Computed values

- Nb2PtNi in P4/mmm, palladium at the nickel position, site fraction 1/8: LDA (remark: doubtful: it includes the strain energy of another functional's geometry) substitutional energy -0.32 eV
- CoPtNiAl in R3m: EAM (force field) (remark: doubtful: it relaxed to a cell whose proportions differ from the given one's by over 8%) bulk modulus K 158 GPa
- Mg2RuH6 in Fm-3m, (111) surface, film 3.8 angstroms in thickness: TASK ionization energy 5.23 eV
- KTl2Br3 in Immm: PBEsol orientationally averaged effective hole mass (harmonic average) 0.605 mₑ, Voigt–Reuss–Hill shear modulus 7.53 GPa, E_Hill 19.95 GPa, Poisson's ratio (Voigt–Reuss–Hill average) 0.325, longitudinal acoustic velocity (polycrystalline average) 2.320 km s⁻¹
- portlandite (CaH2O2), neutral calcium vacancy defect, 45 atoms per supercell, pure elements as reference: rVV10 E_f 10.22 eV
- ZrSnSe4 in Imm2: vdW-DF2 ΔH_f -0.82 eV atom⁻¹
- beta-BiFeO3 in Pnma, (001) surface, 8.1 Å film: HSE06 (remark: not the ground state; doubtful) computed band gap E_g 1.38 eV
- famatinite Cu3SbS4 in I-42m, iodine at the sulfur position, site fraction 1/16: r²SCAN N(E) within ~0.4 eV of E_F 0.299 states/eV per atom
- CsLuTe2 in P6_3/mmc, (11-20) surface, film 8.8 angstroms in thickness: HSE06 computed band gap E_g 2.58 eV
- Sc2HfRu3 in P4/mmm: MACE-MPA-0 (machine-learned potential) (remark: without LO-TO splitting) highest phonon wavenumber at q = 0 (without LO–TO splitting) 274 cm^-1
- TaRh3 in R-3m, (0001) surface, film 11.0 angstroms in thickness: r²SCAN+SOC E_surf 2.53 J m-2
- Al5B20C2N23 in P1, intermediate pair: r²SCAN unit cell dimension a 6.472 angstrom, b-axis length 8.036 angstrom, unit-cell parameter c 8.076 angstrom, minimum C–C separation 3.151 angstrom